According to optB88-vdW//r2SCAN+rVV10, benzenethiol adsorbed on a-SiO₂ slab with 4.1 surface OH per nm² (A = 1.45 nm² per cell) (remark: not checked against measurements; one patch of a glass that a learned potential made; the slab has a lower form) has a non-dissociative adsorption energy (negative if bound) of -1.17 eV.